{"formula": "Sr2CuO2I2", "case": "ultrathin sheet, -1% biaxial strain in its plane", "xc": "PBE", "energy relative to the unstrained cell [meV/atom]": 2.120}